Relaxed structures from a DFT study of interstitial In near the interface of amorphous Al2O3 on amorphous InGa3Zn2O8

They can include metastable forms and reference structures, such as a clean host or a free molecule. Learned potentials proposed many of the starting structures, and made any amorphous part.

A periodic cell (Al52Ga30In11O158Zn20, charge +1), relaxed in r2SCAN:
271
Lattice="11 0 0 0 11 0 0 0 25.3497" pbc="T T T"
Ga 8.37 3.886 0.247
O 7.895 9.412 0.266
O 0.319 9.957 0.317
In 2.52 3.929 0.473
Zn 7.6 0.363 0.701
Zn 3.645 0.691 0.695
O 5.634 7.228 0.796
Ga 9.627 9.117 0.942
Ga 5.547 5.239 0.966
Ga 3.464 7.372 1.021
O 5.838 3.193 1.238
O 9.014 5.432 1.153
O 3.701 5.499 1.189
In 0.029 6.21 1.25
O 1.546 7.76 1.218
O 8.972 2.786 1.64
O 3.07 2.312 1.686
Zn 10.911 2.912 1.716
O 3.369 10.093 1.711
O 0.438 1.046 1.783
Zn 1.516 9.72 1.903
O 6.315 0.328 2.163
O 9.045 10.567 2.17
O 0.859 4.467 2.311
O 9.901 7.796 2.317
Ga 6.035 2.054 2.625
Zn 8.354 6.399 2.731
O 6.052 5.473 2.791
O 3.965 7.829 2.81
Ga 10.384 0.379 3.137
O 7.307 7.984 3.077
Zn 8.639 3.626 3.286
Ga 5.672 7.256 3.269
Ga 2.865 1.988 3.448
Ga 3.927 9.838 3.436
In 7.356 9.993 3.445
O 0.44 9.826 3.591
O 4.684 2.493 3.902
Zn 4.829 4.538 3.909
O 1.023 6.722 3.851
Ga 10.769 8.064 3.928
O 7.26 2.343 4.015
O 2.918 0.315 4.102
Ga 1.34 4.819 4.06
O 10.05 1.803 4.282
O 8.746 5.208 4.254
Zn 2.85 7.133 4.37
O 5.497 9.811 4.394
O 1.807 2.928 4.57
O 3.175 5.199 4.692
O 8.631 10.64 5.02
O 5.3 7.193 5.13
O 3.055 8.906 5.066
Zn 1.683 10.315 5.107
Ga 8.382 1.478 5.231
Ga 5.573 2.396 5.589
O 5.94 4.219 5.605
O 10.034 7.949 5.563
Zn 10.79 2.907 5.786
O 0.582 4.688 5.781
Ga 4.77 8.833 5.93
In 7.835 5.001 6.128
O 6.799 1.227 6.407
O 8.861 2.869 6.447
Zn 4.844 5.865 6.401
In 2.518 3.811 6.502
Zn 10.78 6.303 6.521
In 9.147 9.496 6.705
O 0.618 10.228 6.651
O 4.134 2.363 6.773
O 4.676 10.389 7.014
O 1.451 6.963 7.321
O 7.14 9.073 7.252
O 1.011 2.457 7.382
O 9.231 5.681 7.421
O 6.377 5.857 7.648
Ga 6.423 10.726 7.575
Zn 1.492 0.572 7.686
O 3.712 5.014 7.747
O 4.298 7.918 7.668
Ga 0.954 8.655 7.651
O 10.195 8.584 8.242
In 7.98 2.161 8.273
O 8.767 0.172 8.384
Ga 4.463 1.752 8.478
Zn 2.917 6.655 8.617
Ga 3.869 9.643 8.581
In 6.212 7.691 8.747
O 3.13 0.57 8.833
O 6.132 1.022 8.929
Ga 5.433 4.688 8.912
O 2.103 9.236 8.925
Ga 0.38 2.606 9.147
Zn 8.715 5.103 9.146
O 7.136 3.853 9.189
O 0.324 0.722 9.438
O 9.62 3.055 9.441
O 5.384 9.465 9.645
O 4.466 3.167 9.664
Ga 9.669 7.682 9.705
O 7.918 7.122 9.812
O 1.575 3.837 9.85
O 4.98 6.174 9.944
Ga 9.606 10.855 10.091
O 10.237 6.029 10.22
Zn 1.851 10.852 10.254
O 2.357 6.781 10.684
Zn 6.076 10.915 10.73
Ga 3.059 3.21 10.825
O 10.219 9.138 10.785
O 7.957 10.619 11.126
In 0.849 5.293 11.221
O 2.918 9.78 11.378
O 2.283 1.687 11.513
In 9.045 2.895 11.452
Ga 4.266 6.378 11.645
Zn 7.599 6.366 11.577
O 10.086 0.882 11.767
Ga 2.207 8.237 11.902
O 3.491 4.588 12.025
O 5.027 0.94 12.103
O 10.933 3.41 12.137
O 8.224 4.66 12.177
O 5.922 7.037 12.313
Ga 9.936 8.659 12.541
Zn 3.335 0.224 12.586
Ga 0.735 1.513 12.602
O 7.703 1.905 12.746
O 8.395 7.719 12.817
Ga 8.436 0.112 12.857
O 0.662 8.085 12.947
O 3.436 7.415 13.034
Ga 5.944 1.987 13.246
O 0.628 5.497 13.312
O 1.585 0.004 13.459
Ga 6.718 8.259 13.49
O 6.019 3.776 13.696
Zn 4.123 4.301 13.773
Al 7.768 4.327 13.823
O 6.85 10.165 13.793
Al 0.047 3.966 13.918
O 9.649 9.827 13.92
O 0.992 2.498 14.164
Al 0.677 6.918 14.29
O 9.371 3.788 14.642
O 7.479 5.762 14.803
Al 3.683 7.554 14.841
In 9.618 1.225 14.908
O 5.591 1.503 15.076
O 4.205 5.77 15.081
O 5.757 7.737 15.055
O 3.227 9.361 15.067
Al 1.854 10.542 15.118
O 10.24 7.269 15.223
O 2.051 6.817 15.304
Al 6.514 10.986 15.364
O 3.264 3.476 15.46
Al 9.868 9.044 15.517
Al 5.872 5.914 15.684
O 0.766 4.344 15.782
Al 1.505 2.55 15.912
Al 2.509 5.168 15.892
Al 8.673 6.617 15.864
O 2.307 0.978 16.043
O 8.268 8.388 16.035
O 0.441 9.809 16.023
O 8.064 0.284 16.159
Al 4.809 2.786 16.177
O 5.657 9.917 16.434
O 10.719 2.035 16.482
O 5.862 4.226 16.517
Al 9.897 3.692 16.561
Al 6.592 8.394 16.731
Al 3.995 9.452 16.692
O 9.014 5.24 16.934
O 4.069 7.724 16.963
O 8.175 2.884 17.062
O 6.812 6.545 17.138
Al 7.383 4.42 17.432
O 2.619 5.371 17.622
Al 8.016 1.235 17.654
O 4.389 2.001 17.654
O 2.862 10.238 17.662
O 1.728 2.724 17.814
Al 1.056 9.711 17.812
Al 2.736 1.078 17.954
Al 2.911 7.062 18.149
O 1.457 8.033 18.179
O 10.433 3.646 18.34
O 6.545 0.672 18.402
O 10.347 9.236 18.433
Al 10.994 1.907 18.481
Al 1.302 4.429 18.493
O 6.899 8.678 18.455
O 0.982 0.345 18.591
O 9.41 0.93 18.662
O 0.232 5.85 18.694
Al 7.33 6.975 18.939
Al 10.848 7.566 19.047
O 7.596 4.882 19.112
Al 9.569 5.183 19.066
O 9.072 6.967 19.085
Al 5.185 1.64 19.254
Al 6.438 10.155 19.474
Al 9.53 10.365 19.505
O 3.481 1.005 19.687
O 4.793 9.44 19.704
O 3.532 6.885 19.779
O 6.037 3.013 20.137
O 6.042 6.545 20.08
O 0.591 2.022 20.239
O 2.017 4.34 20.157
O 8.015 10.127 20.31
Al 1.053 0.281 20.521
Al 6.23 4.806 20.555
O 2.152 9.839 20.633
O 5.791 0.566 20.691
Al 4.982 7.917 20.667
Al 3.833 10.545 20.721
O 9.863 4.815 20.764
O 0.269 7.579 20.77
Al 3.046 5.611 20.885
O 10.5 10.506 20.916
Al 1.426 3.093 21.299
O 4.484 4.721 21.436
Al 6.65 1.927 21.501
Al 0.153 5.9 21.629
Al 1.806 8.248 21.594
O 6.324 8.642 21.669
O 3.676 8.267 21.915
O 8.334 2.414 21.988
O 1.906 6.346 22
Al 7.701 9.612 21.976
O 7.276 4.968 22.06
Al 8.949 4.272 22.198
O 1.125 0.548 22.323
O 2.825 2.538 22.293
O 0.534 4.057 22.434
O 4.01 10.982 22.521
Al 4.241 3.508 22.715
Al 10.736 10.284 22.68
O 9.203 9.111 22.784
O 7.216 0.144 22.918
O 5.728 2.562 22.875
O 9.891 6.077 22.872
Al 2.61 0.917 23.091
O 0.936 8.944 23.093
Al 8.546 1.427 23.479
Al 6.665 5.83 23.493
O 5.088 6.447 23.498
Al 4.308 7.974 23.512
Al 5.482 10.846 23.549
Al 9.336 7.531 23.608
O 10.046 0.55 23.94
O 9.34 3.775 23.962
Al 0.102 4.034 24.102
O 7.666 7.167 24.101
O 5.474 9.195 24.199
O 4.131 3.564 24.479
O 2.19 0.624 24.739
O 2.983 8.068 24.667
Al 5.774 2.647 24.792
Al 1.164 8.449 24.816
O 5.195 0.922 24.908
O 7.603 1.979 24.888
O 6.711 4.621 24.858
O 1.011 5.227 25.009
O 10.38 7.76 25.024
O 0.58 2.665 25.124
Al 6.662 8.248 25.128
Al 0.487 0.817 25.269

A periodic cell (Al52Ga30In11O158Zn20, charge +1), relaxed in r2SCAN:
271
Lattice="11 0 0 0 11 0 0 0 25.3497" pbc="T T T"
Ga 8.367 3.88 0.236
O 7.874 9.389 0.249
O 0.302 9.937 0.317
In 2.517 3.913 0.45
Zn 7.525 0.328 0.67
Zn 3.624 0.68 0.682
O 5.63 7.202 0.769
Ga 9.606 9.115 0.931
Ga 5.544 5.231 0.966
Ga 3.447 7.352 1.022
O 8.984 5.452 1.124
O 5.802 3.195 1.224
O 3.692 5.48 1.18
In 0.006 6.204 1.235
O 1.53 7.745 1.222
O 8.99 2.814 1.634
O 3.029 2.298 1.678
Zn 10.928 2.898 1.715
O 3.331 10.096 1.72
O 0.408 1.023 1.785
Zn 1.481 9.72 1.913
O 9.011 10.57 2.137
O 6.269 0.348 2.162
O 0.821 4.482 2.319
O 9.882 7.8 2.318
Ga 6.021 2.082 2.623
Zn 8.33 6.415 2.705
O 6.031 5.479 2.797
O 3.958 7.824 2.796
Ga 10.326 0.385 3.14
O 7.284 7.991 3.083
Zn 8.647 3.681 3.264
Ga 5.654 7.26 3.293
Ga 2.829 2.005 3.447
Ga 3.901 9.859 3.439
In 7.312 10.006 3.409
O 0.399 9.834 3.596
O 4.651 2.525 3.885
Zn 4.782 4.569 3.904
O 0.983 6.735 3.883
Ga 10.735 8.075 3.938
O 7.261 2.424 3.96
O 2.899 0.337 4.113
Ga 1.301 4.831 4.066
O 10.024 1.825 4.285
O 8.732 5.258 4.254
Zn 2.825 7.149 4.331
O 5.469 9.805 4.389
O 1.772 2.952 4.57
O 3.132 5.223 4.694
O 8.599 10.681 4.937
O 3.024 8.913 5.047
O 5.265 7.204 5.144
Zn 1.656 10.323 5.097
Ga 8.329 1.526 5.2
Ga 5.492 2.443 5.581
O 5.884 4.258 5.613
O 10.051 7.994 5.612
Zn 10.748 2.914 5.791
O 0.54 4.707 5.796
Ga 4.731 8.847 5.939
In 7.785 5.034 6.114
O 6.722 1.251 6.285
O 8.792 2.933 6.426
Zn 4.783 5.893 6.423
In 2.463 3.856 6.523
Zn 10.739 6.301 6.544
In 9.057 9.522 6.622
O 0.593 10.281 6.641
O 4.062 2.409 6.767
O 4.617 10.425 6.994
O 7.06 9.096 7.2
O 0.969 2.479 7.383
O 9.136 5.802 7.417
O 1.274 7.026 7.499
Ga 6.387 10.79 7.466
Zn 1.513 0.611 7.66
O 6.318 5.908 7.665
O 4.238 7.961 7.686
Ga 0.854 8.75 7.699
O 3.63 5.082 7.762
O 8.71 0.243 8.058
In 7.953 2.231 8.278
O 10.078 8.923 8.412
Ga 4.424 1.824 8.473
Ga 3.84 9.692 8.584
Zn 2.852 6.717 8.672
O 3.107 0.633 8.845
O 6.108 1.094 8.822
In 6.177 7.736 8.761
Ga 5.398 4.754 8.942
O 2.061 9.326 8.919
Zn 8.674 5.17 9.145
Ga 0.357 2.632 9.154
O 7.109 3.922 9.184
O 0.259 0.707 9.392
O 9.6 3.092 9.429
O 5.373 9.523 9.635
O 4.441 3.23 9.661
Ga 9.631 10.682 9.651
Ga 9.649 7.738 9.786
O 1.546 3.866 9.851
O 7.885 7.201 9.869
O 4.911 6.247 9.957
O 10.225 6.069 10.183
Zn 1.825 10.914 10.275
Zn 6.098 0.013 10.612
O 8.071 0.032 10.738
O 2.287 6.866 10.742
Ga 3.028 3.272 10.833
O 10.137 9.184 10.883
In 0.833 5.39 11.283
O 2.909 9.814 11.366
O 2.333 1.701 11.516
In 9.204 3.023 11.493
Ga 4.295 6.42 11.697
Zn 7.683 6.423 11.664
O 10.251 1.163 11.842
O 5.13 1.014 11.996
O 3.5 4.633 12.038
Ga 2.192 8.304 11.989
O 0.039 3.637 12.168
O 8.224 4.678 12.203
O 5.971 7.035 12.351
Zn 3.474 0.231 12.547
Ga 8.63 0.33 12.463
Ga 0.867 1.484 12.696
Ga 9.937 8.809 12.703
O 7.864 1.947 12.928
O 8.47 7.747 12.987
O 3.475 7.474 13.055
O 0.673 8.266 13.118
Ga 6.038 1.943 13.25
O 0.592 5.66 13.41
O 1.759 0.003 13.525
Ga 6.723 8.274 13.542
O 9.533 10.316 13.619
O 6.064 3.728 13.69
O 6.669 10.115 13.708
Zn 4.173 4.245 13.762
Al 7.815 4.261 13.855
Al 0.102 4.053 13.985
O 0.978 2.512 14.168
Al 0.741 7.046 14.428
O 9.414 3.834 14.673
O 7.512 5.706 14.837
Al 3.785 7.546 14.868
O 5.412 1.419 14.98
O 4.251 5.738 15.052
O 5.819 7.671 15.119
O 3.484 9.377 15.088
Al 2.052 10.458 15.162
Al 6.411 10.934 15.254
O 3.295 3.441 15.436
O 2.162 6.845 15.36
O 10.387 7.241 15.507
In 9.874 0.221 15.606
Al 5.9 5.854 15.696
O 0.881 4.343 15.773
Al 8.778 6.529 15.818
Al 1.503 2.531 15.892
Al 2.569 5.151 15.88
O 7.832 0.619 15.977
O 2.312 0.947 16.083
Al 4.81 2.732 16.142
O 0.944 9.426 16.149
O 8.343 8.221 16.219
O 10.706 2.012 16.427
Al 10.12 8.829 16.408
Al 9.754 3.57 16.54
O 5.863 4.157 16.486
O 5.816 9.852 16.492
Al 6.661 8.282 16.806
Al 4.161 9.413 16.752
O 9.009 5.206 16.985
O 4.131 7.695 17.033
O 8.121 2.922 17.189
O 6.72 6.413 17.251
Al 7.326 4.478 17.474
Al 7.911 1.252 17.621
O 2.672 5.319 17.628
O 4.433 1.984 17.659
O 3.084 10.268 17.73
O 1.737 2.671 17.81
Al 2.799 1.094 17.945
Al 1.402 9.634 17.891
Al 3.002 6.979 18.194
O 10.441 3.584 18.311
O 10.342 9.08 18.256
Al 0.012 1.852 18.416
Al 1.314 4.378 18.448
O 1.571 7.98 18.404
O 6.541 0.6 18.457
O 9.405 0.813 18.497
O 6.934 8.589 18.538
O 1.011 0.251 18.56
O 0.252 5.797 18.659
Al 9.586 5.116 19.038
Al 7.358 6.888 19.024
Al 10.899 7.465 19.106
O 7.597 4.86 19.175
O 9.11 6.913 19.151
Al 5.201 1.597 19.27
Al 9.546 10.287 19.406
Al 6.447 10.075 19.526
O 3.483 1.009 19.708
O 4.787 9.383 19.703
O 3.611 6.79 19.818
O 2.007 4.288 20.14
O 0.572 1.952 20.194
O 6.064 2.945 20.164
O 6.083 6.503 20.194
O 8.064 10.14 20.3
Al 1.074 0.226 20.478
Al 6.243 4.743 20.59
O 2.186 9.802 20.615
O 5.762 0.497 20.726
Al 4.995 7.873 20.689
Al 3.87 10.529 20.719
O 9.892 4.763 20.754
O 0.272 7.527 20.818
O 10.549 10.371 20.808
Al 3.061 5.53 20.896
Al 1.405 3.032 21.262
O 4.491 4.635 21.446
Al 6.665 1.846 21.524
Al 0.172 5.831 21.648
Al 1.83 8.204 21.6
O 6.341 8.694 21.626
O 3.681 8.239 21.925
O 8.35 2.372 21.974
O 1.927 6.288 22.002
Al 7.73 9.624 21.965
O 7.292 4.903 22.085
Al 8.96 4.215 22.176
O 1.093 0.502 22.279
O 2.798 2.476 22.275
O 0.54 3.997 22.428
O 3.989 10.945 22.534
Al 10.738 10.239 22.625
Al 4.229 3.418 22.702
O 9.221 9.084 22.763
O 7.225 0.147 22.91
O 5.725 2.494 22.884
O 9.909 6.018 22.891
Al 2.572 0.862 23.071
O 0.947 8.918 23.086
Al 8.574 1.447 23.499
Al 6.669 5.797 23.484
O 5.102 6.437 23.469
Al 4.298 7.949 23.522
Al 5.478 10.828 23.536
Al 9.347 7.495 23.588
O 10.053 0.522 23.917
O 9.339 3.696 23.95
Al 0.099 3.996 24.095
O 7.671 7.146 24.067
O 5.473 9.173 24.179
O 4.117 3.516 24.461
O 2.166 0.583 24.724
O 2.973 8.047 24.673
Al 5.767 2.62 24.791
Al 1.155 8.439 24.817
O 5.204 0.883 24.923
O 7.594 1.964 24.898
O 6.707 4.603 24.854
O 0.994 5.199 25.003
O 10.37 7.746 25.015
O 0.584 2.636 25.121
Al 6.658 8.215 25.097
Al 0.468 0.79 25.264

A periodic cell (Al52Ga30In11O158Zn20, charge +1), relaxed in r2SCAN:
271
Lattice="11 0 0 0 11 0 0 0 25.3497" pbc="T T T"
Ga 8.378 3.908 0.257
O 7.894 9.419 0.268
O 0.321 9.964 0.328
In 2.526 3.935 0.473
Zn 7.603 0.372 0.728
Zn 3.657 0.691 0.709
O 5.628 7.226 0.766
Ga 9.622 9.134 0.949
Ga 5.555 5.252 0.971
Ga 3.474 7.373 1.019
O 5.833 3.21 1.232
O 3.705 5.499 1.199
O 9.008 5.453 1.175
O 1.554 7.772 1.232
In 0.028 6.229 1.275
O 8.985 2.805 1.636
O 3.049 2.31 1.681
Zn 10.917 2.907 1.718
O 3.353 10.099 1.725
O 0.426 1.042 1.811
Zn 1.497 9.74 1.926
O 6.29 0.332 2.181
O 9.023 10.59 2.165
O 0.847 4.468 2.301
O 9.881 7.82 2.325
Ga 6.038 2.073 2.616
O 6.04 5.49 2.803
Zn 8.345 6.406 2.761
O 3.966 7.824 2.804
O 7.289 7.985 3.1
Ga 10.344 0.397 3.168
Zn 8.662 3.657 3.282
Ga 5.658 7.262 3.321
Ga 2.83 1.986 3.441
Ga 3.907 9.84 3.444
In 7.325 9.995 3.459
O 0.415 9.845 3.609
O 0.956 6.706 3.831
O 4.654 2.512 3.859
Zn 4.78 4.547 3.872
Ga 10.738 8.085 3.941
O 7.273 2.406 3.96
O 2.914 0.322 4.123
Ga 1.282 4.801 4.056
O 10.018 1.841 4.306
O 8.736 5.22 4.295
Zn 2.796 7.113 4.294
O 5.463 9.748 4.415
O 1.762 2.926 4.555
O 3.124 5.194 4.671
O 2.979 8.873 5.029
O 8.651 10.651 4.97
Zn 1.664 10.331 5.121
Ga 8.325 1.488 5.207
O 5.228 7.162 5.159
Ga 5.495 2.406 5.547
O 5.901 4.212 5.592
O 10.015 7.97 5.58
O 0.521 4.687 5.783
Zn 10.686 2.928 5.851
Ga 4.646 8.774 5.94
O 6.677 1.135 6.174
In 7.808 4.96 6.165
Zn 4.818 5.793 6.391
O 8.749 2.831 6.502
In 2.454 3.832 6.471
Zn 10.742 6.325 6.53
O 4.028 2.364 6.695
In 9.142 9.539 6.708
O 0.625 10.215 6.681
O 4.511 10.352 6.977
O 7.095 9.101 7.234
O 1.434 6.949 7.347
Ga 6.279 10.729 7.343
O 0.966 2.479 7.407
O 9.21 5.68 7.449
O 6.34 5.86 7.641
Zn 1.425 0.59 7.707
O 3.678 4.983 7.745
O 4.247 7.931 7.736
Ga 0.948 8.642 7.69
O 8.921 0.153 8.18
O 10.183 8.55 8.246
Ga 4.358 1.81 8.4
In 7.968 2.071 8.397
Zn 2.912 6.617 8.629
Ga 3.84 9.664 8.639
O 6.028 1.05 8.678
In 6.173 7.713 8.736
O 3.075 0.606 8.837
Ga 5.437 4.687 8.922
O 2.058 9.271 8.983
Ga 0.358 2.678 9.166
O 7.107 3.836 9.19
Zn 8.717 5.046 9.165
O 9.623 3.135 9.448
O 0.299 0.801 9.532
O 4.44 3.155 9.659
Ga 9.524 7.689 9.665
O 5.413 9.555 9.664
O 7.815 7.063 9.828
O 1.57 3.861 9.903
O 4.949 6.168 9.94
Ga 9.59 10.984 9.996
O 10.162 6.099 10.303
Zn 1.858 10.918 10.291
Zn 6.113 0.173 10.532
O 7.987 0.932 10.527
O 2.357 6.764 10.664
O 9.732 9.228 10.767
Ga 3.062 3.213 10.857
In 0.808 5.33 11.192
In 8.913 2.702 11.426
O 2.937 9.796 11.369
O 2.305 1.682 11.56
Zn 7.605 6.237 11.604
Ga 4.29 6.349 11.658
O 10.108 0.632 11.932
Ga 2.251 8.231 11.852
O 3.515 4.582 12.044
O 5.104 0.934 12.083
O 10.834 3.22 12.155
O 8.207 4.521 12.19
O 5.941 7 12.318
Ga 9.909 8.593 12.492
Zn 3.4 0.216 12.584
Ga 0.744 1.454 12.659
O 8.407 7.617 12.826
O 0.638 7.97 12.786
O 3.451 7.421 13.021
O 7.81 1.943 13.147
Ga 8.741 0.188 13.225
Ga 5.98 1.918 13.304
O 0.642 5.386 13.272
Ga 6.767 8.217 13.482
O 1.666 10.978 13.495
O 5.989 3.714 13.722
Al 7.794 4.133 13.849
Zn 4.129 4.274 13.793
O 7.03 10.184 13.769
Al 0.022 3.87 13.873
O 9.749 9.668 13.945
O 1.02 2.467 14.215
Al 0.714 6.847 14.193
O 9.432 3.728 14.715
O 7.523 5.64 14.798
Al 3.712 7.545 14.842
O 5.836 7.706 15.045
O 5.584 1.434 15.113
O 4.238 5.766 15.086
O 3.296 9.355 15.079
In 9.793 1.175 15.173
O 2.069 6.802 15.243
O 10.309 7.185 15.174
Al 1.93 10.537 15.159
Al 6.583 10.966 15.384
O 3.295 3.474 15.493
Al 9.972 8.941 15.545
Al 5.919 5.864 15.669
O 0.812 4.345 15.834
Al 8.732 6.543 15.796
Al 2.532 5.18 15.908
Al 1.587 2.581 15.956
O 8.354 8.31 16.046
O 0.498 9.794 16.049
O 2.346 0.987 16.077
O 8.087 0.279 16.238
Al 4.841 2.759 16.199
O 5.73 9.865 16.416
O 5.903 4.186 16.524
O 10.828 2.074 16.607
Al 9.99 3.735 16.601
Al 6.67 8.346 16.733
Al 4.059 9.438 16.711
O 9.064 5.248 16.955
O 4.087 7.708 16.953
O 8.234 2.882 17.1
O 6.825 6.502 17.142
Al 7.426 4.422 17.438
O 2.654 5.389 17.635
Al 8.028 1.249 17.72
O 4.428 1.987 17.683
O 2.911 10.235 17.662
Al 1.109 9.713 17.848
O 1.804 2.743 17.87
Al 2.776 1.081 17.988
Al 2.953 7.068 18.171
O 1.499 8.037 18.207
O 6.562 0.651 18.436
O 10.483 3.666 18.393
O 10.388 9.238 18.444
Al 0.043 1.926 18.538
Al 1.345 4.445 18.518
O 6.936 8.649 18.461
O 1.028 0.351 18.617
O 9.452 0.94 18.689
O 0.268 5.865 18.711
Al 7.363 6.946 18.955
O 7.632 4.88 19.125
Al 9.609 5.192 19.101
O 9.103 6.967 19.128
Al 10.879 7.57 19.075
Al 5.212 1.621 19.286
Al 6.465 10.122 19.496
Al 9.568 10.367 19.518
O 3.51 0.993 19.716
O 4.809 9.426 19.693
O 3.568 6.882 19.799
O 6.069 6.53 20.095
O 6.077 2.991 20.158
O 2.039 4.356 20.188
O 0.624 2.021 20.28
O 8.052 10.135 20.314
Al 1.087 0.279 20.551
Al 6.255 4.79 20.567
O 2.176 9.835 20.646
O 5.808 0.541 20.72
Al 5.009 7.908 20.672
Al 3.865 10.526 20.744
O 9.898 4.814 20.796
O 0.299 7.578 20.796
Al 3.078 5.617 20.913
O 10.532 10.502 20.931
Al 1.455 3.105 21.326
O 4.51 4.703 21.438
Al 6.679 1.9 21.529
Al 1.829 8.254 21.617
O 6.358 8.662 21.638
Al 0.186 5.901 21.664
O 3.705 8.291 21.919
O 8.36 2.413 22.005
O 1.944 6.358 22.029
Al 7.729 9.625 21.981
O 7.298 4.964 22.07
Al 8.965 4.268 22.213
O 1.145 0.54 22.348
O 2.846 2.53 22.308
O 0.572 4.072 22.463
O 4.024 10.981 22.542
Al 4.263 3.499 22.722
Al 10.755 10.288 22.699
O 9.223 9.119 22.798
O 7.235 0.158 22.922
O 5.747 2.553 22.889
O 9.919 6.081 22.899
Al 2.627 0.914 23.114
O 0.952 8.945 23.112
Al 8.569 1.441 23.505
Al 6.678 5.836 23.493
O 5.103 6.455 23.46
Al 4.318 7.978 23.52
Al 9.352 7.537 23.621
Al 5.5 10.855 23.56
O 10.062 0.556 23.956
O 9.353 3.773 23.976
Al 0.113 4.045 24.124
O 7.677 7.175 24.096
O 5.492 9.198 24.189
O 4.144 3.571 24.481
O 2.992 8.068 24.671
O 2.199 0.62 24.759
Al 5.785 2.651 24.8
Al 1.172 8.455 24.835
O 5.206 0.924 24.923
O 7.609 1.982 24.904
O 6.724 4.635 24.861
O 1.014 5.241 25.029
O 10.385 7.77 25.041
O 0.596 2.668 25.132
Al 6.673 8.251 25.125
Al 0.497 0.821 25.288
